DFT results

crystal & symmetry & functional & electronic density of states near the Fermi level (within about 0.2 eV) [states/eV per atom] \\
\hline
Ga1 In2 Te3 & Immm & GGA-PBE & 0.441 \\